Calculated properties

| compound | space group | system | method | remark | incompressibility [GPa] |
|---|---|---|---|---|---|
| In2Al4P3As3 | No. 156 | - | PET-OMAD-S (machine-learned potential) | - | 69 |
| Rh3PtAl4 | Pmmm | - | PBEsol | - | 210 |
| PbCdSe2 | No. 59 | - | LDA | - | 43 |
| Pd7Hg | No. 225 | - | PBEsol | - | 189 |
| Y5ZrZn6 | Immm | - | PET-MAD-S 1.6 (machine-learned potential) | - | 66 |
| Re3FeCo4 | I4/mmm | - | PBEsol | - | 316 |
| CuNi3S4 | No. 215 | - | r²SCAN | - | 53 |
| Sc2Co3Fe | No. 194 | - | r²SCAN | doubtful | 136 |
| LaNbB4 | P6/mmm | - | PET-OMat-S (machine-learned potential) | - | 212 |
| Y6CuAuAl4 | I4/mmm | on the lattice of Sc6CuAuAl4 | r²SCAN | - | 142 |
| BaNiSn2 | No. 63 | - | r²SCAN | - | 58 |
| Li2Cd2PSb | No. 160 | - | PET-OMat-S (machine-learned potential) | - | 41 |
| V4Co4Zn3Cu | No. 107 | - | SevenNet-0 (machine-learned potential) | - | 173 |
| CoAu5 | No. 123 | - | MACE-MPA-0 (machine-learned potential) | - | 139 |
| NbVIr10 | No. 12 | using the ZrNbIr10 cell parameters | r²SCAN | - | 286 |
| LaAu | No. 221 | - | r²SCAN | - | 72 |
| V7Cu | No. 139 | - | MACE-MPA-0 (machine-learned potential) | - | 158 |
| BaAuCu2 | No. 166 | - | PET-OMat-S (machine-learned potential) | - | 50 |
| Cd4HgZnTe6 | No. 156 | - | r²SCAN | - | 41 |
| TaNb2W4Cu | R-3m | - | PBEsol | - | 247 |
| TaPt3 | Pm-3m | - | PBEsol | - | 292 |
| MoPdS4 | P21/c | - | PBEsol | - | 136 |
| Ta2Ni2AlIn | No. 115 | using the Ta2Pt2AlIn cell parameters | PBEsol | - | 83 |
| MgPdGa | No. 107 | - | WC | - | 89 |